Computed values

Within HSE06//r²SCAN+rVV10, the reaction O(surface) + 2 HF(g) → 2 F(surface) + H2O(g) on initially clean a-HfO2 after O → 2 F exchange at 5.0 O sites per nm² (lateral cell area of 1.20 nm²) (remark: not checked against measurements; a rebuilt layer, which a real surface needn't reach; one patch of a glass that a learned potential made) is found to have an average reaction energy from zero to this coverage of -1.92 eV and an incremental reaction energy, averaged from 2.5 per nm² up to this coverage of -1.57 eV.